Calculated properties

Q: What does rev-vdW-DF2 give for an ordered monolayer of the aminosilane C10H17NSi (O-H* + R-SiMe2(NMe2) → O-SiMe2R* + HNMe2, R = phenyl) on hydroxylated α-Al2O3(0001) surface with 15.3 bridging OH groups per nm² (2.04 molecules per nm², 2 per cell) (remark: this kind of calculation missed its lab check)?
A: The adlayer thickness from the outermost atom of the uncoated surface to that of the adsorbates, disregarding hydrogen is 4.6 Å.

Task: estimate the harmonic transition-state theory on rev-vdW-DF2 result for the loss of one Cl atom from adsorbed MoCl5 to the Mo(110) surface, leaving MoCl4* and Cl*, at a hydrogen precoverage of 5.3 atoms per nm² (1.12 nm² cell) (remark: this method missed its lab check on clean surfaces' barriers; it may split as it lands; may be too fast, as any rise to the separated fragments isn't counted; further bonds break past the saddle).
Answer: log10(k_1/s⁻¹), forward step, T = 200 °C 12.4, log10(k_1/s⁻¹), forward step, T = 300 °C 12.4 and log10(k_1/s⁻¹), forward step, T = 400 °C 12.3